With DD-RSH-CAM, we obtain for interstitial Ti in rhombohedral Bi2Se3 (R-3m) (remark: this charge state isn't settled) a shortest Ti–Se bond length, q = +3 of 2.63 angstrom and a shortest Ti–Se bond length, q = +2 of 2.73 angstrom.